Computed values

1. Mg2Ir5SiB2 [P4/mbm], r2SCAN structure: r2SCAN with spin–orbit coupling + Boltzmann transport with a constant mean free path (remark: not checked against measurements) [ρ(B) − ρ(0)]/ρ(0) (orbital, B ⊥ J, mean of three axes, Bλ = 100 T nm) 4.3 %, [ρ(B) − ρ(0)]/ρ(0) (orbital, B ⊥ J, mean of three axes, Bλ = 1000 T nm) 120 %, orbital Δρ/ρ (B ∥ I, three-axis average, Bℓ = 100 T nm) 2.1 %, orbital Δρ/ρ (B ∥ I, three-axis average, Bℓ = 1000 T nm) 33 %
2. β-phase Si3N4 (0001) surface with areal densities of 6.0 NH2/nm² and 6.0 NH/nm², band of the antisymmetric Si-N stretch of NH bonded to two Si (one mode per cell) at the reacting site before the step N-H* + MoCl5 → N-MoCl4* + HCl, 1.5 nm² per periodic cell: r2SCAN+rVV10 (remark: not checked against measurements; less sure, as it couples to atoms that were held) IR intensity per cell from the dynamic dipole normal to the surface 2.7 km/mol
3. reduced-density amorphous InGaZnO4 (ρ = 5.53 g cm⁻³), Ga atom (bonded to 4 O; 3.86 Å from the defect) at an O vacancy (charge +2; the missing O was bonded to 1 In, 1 Ga and 1 Zn; nearest metals Ga at 1.8 Å, Zn at 1.8 Å, In at 2.2 Å, Zn at 2.8 Å and Zn at 3.3 Å): LAK on r2SCAN geometries (remark: such values missed their lab check; a learned potential made the glass) nuclear quadrupole coupling constant C_Q of ⁷¹Ga 20.3 MHz
4. a-SiO2 with CH3 bonded to surface Si at 4.1 groups/nm², C atom (in C5H2F6O2; bonded to 3 F and C; one of 2 alike) of reacted hexafluoroacetylacetone (enol) (turned into C6H5F6O2 (with CH3 from the slab, on Si)), adsorbate coverage of 0.69 per nm²: r2SCAN on r2SCAN+rVV10 geometries (remark: one small patch, and a learned potential made the glass; other products may be lower) atoms-in-molecules (AIM) charge on C in the ground state 1.85 e, C Bader charge (core-hole state, incl. hole charge) 0.84 e, extra electrons in the adsorbate's Bader volumes with the core hole relative to the ground state (overestimate of charge transfer) 0.11, range (max − min) of C 1s shifts over like atoms in the initial-state approximation 0.21 eV
5. a free-standing (011) film of 6 cation layers cut from polar orthorhombic (Pca21) HfO2, polar axis c, with 1 × (F⁻ added on the positive face and O replaced by F on the negative face) per 37 Å² cell: r2SCAN+rVV10 (remark: not checked against measurements) layer-averaged cation Bader charge (cation layer 1, numbered from the positive face of the polarisation) 2.63 e, layer-averaged cation Bader charge (cation layer 2, numbered from the positive face of the polarisation) 2.64 e, layer-averaged cation Bader charge (cation layer 3, numbered from the positive face of the polarisation) 2.66 e, layer-averaged cation Bader charge (cation layer 4, numbered from the positive face of the polarisation) 2.65 e, layer-averaged cation Bader charge (cation layer 5, numbered from the positive face of the polarisation) 2.68 e, layer-averaged cation Bader charge (cation layer 6, numbered from the positive face of the polarisation) 2.61 e
6. CHCCHCHCHC* decomposition to CHCCH* + CHCHC* on an Si-terminated IrSi(011) slab with axes labelled so that b < a < c: rev-vdW-DF2 (remark: not checked against measurements) reaction energy relative to isolated adsorbed species, without coadsorbate interactions 0.19 eV
7. Si(001)-2×1 surface without adsorbates, band of the Ge-H stretch of GeH bonded to three Si (one mode per cell) at the reacting site after the step PH3(g) → PH2* + H* (at the two atoms of one dimer (bare Si and bare Ge)), 2.4 nm² per periodic cell: PBEsol (remark: not checked against measurements; the product may have lower forms) IR intensity per cell from the dynamic dipole normal to the surface 15 km/mol
8. wurtzite-type AlN with chromium substituted on 33.3% of the cation sites, stress-free, one Al32Cr16N48 SQS, homogeneous ferroelectric reversal along the path through the layered-hexagonal nonpolar reference: HSE06 on r2SCAN+rVV10 geometries (remark: not checked against measurements; a structure has almost no gap, so the k-mesh may be too coarse; an electronic state is unsure) activation barrier for ferroelectric switching 24.8 meV per formula unit
9. the reaction CH* + O* → OH* + C* on Ru(10-15): RPBE//rev-vdW-DF2 barrier height from the separately adsorbed reactants 1.25 eV
10. bare bixbyite In2O3(111) surface, ligand transfer O* + TiF4 → O-TiF3* + F*, which hands F to a top In atom (originally bonded to 5 O), 1.78 nm² slab cell: r2SCAN+rVV10 (remark: the ligand ends on another atom) F-In distance in the product between the atoms that were meant to bond 3.61 Å, bond distance of the new Ti–O bond in the final state 1.79 angstrom
11. hydroxylated monoclinic ZrO2(-111), with 4.5 bridging OH per nm², reaction O-H* + Ru(tmm)(CO)3 → O-Ru(CO)3(tmm·H)* (Ru(tmm)(CO)3 = tricarbonyl(trimethylenemethane)ruthenium) at a full inhibitor layer of butanal (bound by butanal + H* → C4H9O*; 3.0 per nm²), less one molecule per cell,, 1.33 nm² cell: r2SCAN+rVV10 (remark: not checked against measurements) reaction energy to the adsorbed products, relative to the separated reactants -0.52 eV
12. B3 aluminum phosphide, Sn_Al, in the q = +1 charge state: r2SCAN direction-independent on-site spring constant k of tin 12.7 eV/Å²
13. C [Fd-3m], Fe migration by the interstitial mechanism, path: the lowest for long-range travel, charge +1: HSE06 (remark: the same calculation in r2SCAN missed its lab check) pressure derivative of the migration barrier, dE_m/dP 1.5 Å3, lowest slope of migration energy vs. tensile biaxial strain in the (001) plane among hop orientations -131 meV/%, biaxial strain sensitivity of the activation energy for migration, (001) plane, tension positive, signed maximum over orientations -52 meV/%, minimum strain derivative of the migration barrier over orientations, uniaxial stress along [110] (tensile strain positive) -133 meV/%, highest change in migration barrier per unit tensile strain over all orientations, uniaxial stress along [110] 82 meV/%
14. single Cl-for-Pt substitution 4.0 Å under the terminating Si plane of PtSi(011), lattice constants ordered b < a < c, chlorine displaced from the site upon relaxation: r2SCAN+rVV10 on rescaled rev-vdW-DF2 geometries (remark: the same calculation in rev-vdW-DF2 missed its lab check on pure metals; metastable, as a structure with a displaced host atom lies lower) substitution energy of Cl for Pt (Cl referenced to gas-phase HCl minus ½ H2, Pt to solid Pt) 4.92 eV
15. scission of a ring bond in cyclo[CCCHCHCH]*, yielding CHCHCHCC*, on Mo(111): RPBE//rev-vdW-DF2 (remark: not checked against measurements) reaction energy relative to isolated adsorbed species, without coadsorbate interactions -0.19 eV
16. Ni at the fcc Ag Σ5 (210)[001] symmetric tilt GB, solute coverage of one atom per 0.75 nm²: RPBE (remark: the same calculation in r2SCAN missed its lab check) minimum segregation energy over all sites, relative to a substitutional site in bulk Ag (negative if bound) -0.26 eV
17. amorphous TiO2 with 4.1 OH per nm², reaction [C4H9S]* + Ti(NMe2)4 → NMe2* + [C4H9S]Ti(NMe2)3 (Ti(NMe2)4 = tetrakis(dimethylamido)titanium) at a full inhibitor layer of butanethiol (bound by BuSH + OH* → C4H9S* + H2O; 2.7 per nm²), 1.46 nm² cell, gas at 10 Pa: transition-state theory on rev-vdW-DF2//r2SCAN+rVV10 (remark: not checked against measurements; no saddle was found; one patch of a glass that a learned potential made; the products lie above the transition state; with estimated vibrations) lg of the reactive collision probability at the surface at 250 °C -2.6
18. (Gd, Ta)-codoped t-HfO2 (P42/nmc) with dopants on 3.12% and 3.12% of cation sites, respectively, cell and ions relaxed to zero stress, single Hf30GdTaO64 SQS cell: PBEsol (remark: not checked against measurements) smallest of the three pseudocubic lattice parameters 5.064 angstrom, intermediate-length cell edge in the pseudocubic setting 5.065 angstrom, max(apc, bpc, cpc) 5.178 angstrom
19. gaseous Cl2O, name: dichlorine monoxide: ωB97M-V//ωB97X-D3(BJ) (remark: not checked against measurements; spin-contaminated) vertical detachment energy (VDE) of the highly stretched anion 3.80 eV
20. isolated neutral V–Ag diatomic system, lowest-energy state found, zero impact parameter, as a function of c.m. collision energy: scalar-relativistic CCSD(T) (remark: not checked against measurements; less sure, as one determinant describes the pair poorly) minimum internuclear distance at a collision energy of 1 eV 1.953 angstrom, minimum internuclear distance at a collision energy of 3 eV 1.814 angstrom
21. wurtzite gallium nitride [P63mc], B_Ga, charge +1, spin 1/2, about C3v symmetry, nucleus: N with 3 Ga at 1.93 Å, with the most spin: r2SCAN on HSE06 geometries (remark: in a test radical the isotropic part was over 25% off the all-electron value) isotropic ¹⁴N hfcc 54.6 MHz, axial part b of the ¹⁴N hyperfine interaction (A∥ = a_iso + 2b) 35.9 MHz
22. indium phosphide [F-43m], substitutional Fe on the In sublattice at an anti-phase boundary on (110), translated along the interface relative to the ideal geometry, total charge 0: r2SCAN (remark: an electronic state is unsure; a structure wasn't relaxed in its final electronic state) Q_Bader(Fe), site nearest the fault plane 0.64 e, distance between iron and its closest atom, for Fe on the site nearest the fault plane 2.329 angstrom, Bader charge of Fe far from the fault 0.96 e, shortest interatomic distance to Fe at a site far from the fault 2.376 angstrom, relaxation volume at a bulk-like site far from the fault plane -13.3 Å3
23. zinc blende AlN co-doped with 16.7% Mg and 8.33% V on the cation sites, cell and ions relaxed to zero stress, single Al36Mg8V4N48 SQS cell: LDA (remark: not checked against measurements) lattice constant a 4.400 angstrom
24. wurtzite AlN with Zn on 16.7% of the cation sites and Hf on 16.7% of the cation sites, (0001) film at +3% biaxial strain, one quasi-random Al32Zn8Hf8N48 cell, single domain: LDA (remark: not checked against measurements) elastic constant C11 288 GPa, elastic constant C12 125 GPa, elastic constant C13 125 GPa, elastic constant C33 188 GPa, elastic constant C44 106 GPa
25. intermetallic La11Ni4In9 [Cmmm], after r2SCAN structural relaxation, unit cell with c < a < b: PBEsol ρλ along the a axis at constant λ 63.5 ×10⁻¹⁶ Ω m², ρ₀λ product along b (constant mean free path approximation) 45.5 ×10⁻¹⁶ Ω m², c-axis ρ₀λ figure of merit in the constant-mean-free-path approximation 16.8 ×10⁻¹⁶ Ω m², ρ×λ figure of merit (constant mean free path, from the isotropic average of the conductivity tensor) 30.8 ×10⁻¹⁶ Ω m²
26. 5-layer stack of WSe2 in AbA BcB CbC AcA CaC stacking, atomic planes listed from the bottom, A/B/C for anions and a/b/c for cations: LDA (remark: not checked against measurements) vertical distance between the adjacent surface atomic planes of layers 1 and 2, counted from the bottom 3.081 angstrom, vertical distance between the adjacent surface atomic planes of layers 2 and 3, counted from the bottom 3.071 angstrom, vertical distance between the adjacent surface atomic planes of layers 3 and 4, counted from the bottom 3.091 angstrom, vertical distance between the adjacent surface atomic planes of layers 4 and 5, counted from the bottom 3.066 angstrom
27. gas-phase dissociative electron attachment e⁻ + SnMeF → SnF⁻ + CH3: r2SCAN-D4//ωB97X-D3(BJ) (remark: not checked against measurements) minimum energy thermochemically required for the reaction at 0 K 1.01 eV
28. perovskite SrTiO3 with 1 Ta for Ti and 1 N for O in 8 formula units, lowest arrangement found, stress-free, space group P1, pseudocubic axes a ≤ b ≤ c: PBEsol on r2SCAN+rVV10 geometries (remark: not checked against measurements) average BEC of N along a -2.29 e, mean Born charge of nitrogen in the b direction -2.28 e, site-averaged BEC of N along c -7.38 e
29. gaseous WBr5, name: tungsten pentabromide: binary-encounter-Bethe (BEB) theory on Hartree-Fock orbitals with an ωB97M-V threshold (remark: not checked against measurements; its ionization threshold is unsure; Hartree-Fock's electronic state may differ from DFT's) σ_ion (total, electron impact, 10 eV) 0.298 Å², σ_ion (total, electron impact, 12 eV) 1.18 Å², σ_ion (total, electron impact, 15 eV) 4.34 Å², σ_ion (total, electron impact, 20 eV) 10.5 Å², σ_ion (total, electron impact, 30 eV) 17.7 Å², σ_ion (total, electron impact, 50 eV) 22.7 Å²
30. clean α-Al2O3(0001) surface, reaction Al* + TaCl5(g) → [1 Ta in Al's place, with 2 Cl adsorbed]* + AlCl3(g) at a top Al atom (originally bonded to 3 O), 1.37 nm² slab cell: r2SCAN+rVV10 (remark: not checked against measurements) ΔE of the conversion reaction -2.14 eV
31. a-HfSiO4, one H2 molecule, diffusion bottleneck of a single cell, in an Hf2Si4O6 ring, centered 1.89 Å from the closest atom of the guest-free glass, closest contact d(H–O) = 2.26 Å: transition-state theory on r2SCAN+rVV10 (remark: not checked against measurements; a learned potential made the glass; uncertain by an order of magnitude or more; a real film may be far more permeable) log10 P at 25 °C for that cell (dilute-gas permeability P in mol/(m·s·Pa)) -27.1, log10 P at 200 °C for that cell (dilute-gas permeability P in mol/(m·s·Pa)) -22.0, log10 P at 400 °C for that cell (dilute-gas permeability P in mol/(m·s·Pa)) -19.4, log10 P at 900 °C for that cell (dilute-gas permeability P in mol/(m·s·Pa)) -16.7
32. gaseous InH2(SMe), name: dihydrido(methanethiolato)indium: ωB97X-D3(BJ) ZPE correction 1.400 eV, lowest harmonic wavenumber ν̃_min 34 cm^-1, ω_max (harmonic) 3168 cm^-1